Within LAK on r2SCAN geometries, a Zn atom (bonded to 3 O and 1 H; to 4 O without the defect; 1.77 Å from the defect) at an O vacancy holding two H (charge +2; as one H on metal and a hydroxyl; the missing O was bonded to 2 Ga and 1 Zn; nearest metals Ga at 1.8 Å, Zn at 1.9 Å, Ga at 2.4 Å, In at 2.8 Å and Zn at 3.6 Å) in amorphous InGaZnO₄ generated with a cooling rate of 270 K/ps (remark: such values missed their lab check; a learned potential made the glass; includes a lasting rearrangement of the glass) is found to have a quadrupole coupling C_Q of ⁶⁷Zn of -25.6 MHz.